Compound; Symmetry; Functional; Remark; E_f [eV atom⁻¹]
UPTe; I4/mmm, tetragonal; GGA-PBEsol; -; -0.72
NaSi5Ge; Cmc21, orthorhombic; GGA-PBEsol; -; 0.01
Ni3In4; C2/m, monoclinic; BLYP; doubtful: it includes the strain energy of another functional's geometry; 0.04
LiLuTe2; P-3m1, trigonal; r²SCAN+D3(BJ)-ATM; -; -1.48
W3Se4STe; P1, triclinic; PET-OMat-S+D3(BJ) (machine-learned potential); -; -0.53
LaAgS2O8; P-3m1; GGA-PBEsol; -; -1.86
BaAg2GeS4; I222, orthorhombic; GGA-PBEsol; -; -0.81
Pd2Cu2InSn; I4mm, tetragonal; BEEF-vdW; doubtful: it includes the strain energy of another functional's geometry; -0.21
HMnCl3; P-1, triclinic; LDA; "not the ground state; doubtful: it includes the strain energy of another functional's geometry"; -0.95
MoFe4; I4/mmm, tetragonal; WC; doubtful: it includes the strain energy of another functional's geometry; 0.05
Hf3Ta3NbC7; I4mm, tetragonal; BEEF-vdW; -; -0.80
CaIr2Sn2; P4/nmm; HSE; doubtful: it includes the strain energy of another functional's geometry; -0.52